{"compound": "Ba4PtAg", "space_group": "P4/mmm", "method": "DFT (r2SCAN)", "visible transmittance T_vis at a film thickness of 10 nm [%]": 76, "bandwidth of hyperbolic dispersion [eV]": 0.00, "interband ε_2 averaged over 800–2500 nm": 26}
{"compound": "CoRh2Pt9", "space_group": "P4/mmm", "method": "DFT (r2SCAN)", "avg. Bader charge (Co) [e]": 0.79, "avg. Bader charge (Rh) [e]": 0.26, "avg. Bader charge (Pt) [e]": -0.15}